Calculated properties

## alpha-Ga2O3 (space group R-3c), boron at the oxygen position (B(O))
DD-RSH-CAM results
nearest-neighbor B-Ga distance (charge state -2): 1.96 angstrom
boron displacement from the lattice site in the -2 charge state: 0.03 angstrom

## CuAu-I Ga0.5Al0.5As, boron interstitial (B(i)), ordered alloy
r2SCAN results
nearest-neighbor B-Ga distance (charge state +1): 1.97 angstrom
nearest-neighbor B-As distance (charge state -1): 1.95 angstrom

## zincblende GaP (space group F-43m), boron at the phosphorus position (B(P))
DD-RSH-CAM results
nearest-neighbor B-Ga distance (charge state 0): 2.07 angstrom
boron displacement from the lattice site in the 0 charge state: 0.09 angstrom
nearest-neighbor B-Ga distance (charge state -1): 2.08 angstrom
boron displacement from the lattice site in the -1 charge state: 0.04 angstrom
nearest-neighbor B-Ga distance (charge state -2): 2.07 angstrom
boron displacement from the lattice site in the -2 charge state: 0.03 angstrom